Au2AgZn in #123 (at 4 GPa) was studied in HISS (remark: without LO-TO splitting), where its top zone-centre optical mode equals 182 cm-1.
Within PET-OMat-S (machine-learned potential), SrCaIr2Fe2Ge4 in C222 (remark: without LO-TO splitting) is found to have a top zone-centre optical mode of 270 cm-1.
Zn2TiSnO6 in #146 was studied in SevenNet-0+D3(BJ) (machine-learned potential) (remark: without LO-TO splitting), where its top zone-centre optical mode equals 648 cm-1.
Rb2PdF3Cl in #38 (+4.5% shear strain between [001] and [010]) was studied in DFT-HSE06 (remark: without LO-TO splitting), where its top zone-centre optical mode equals 510 cm-1.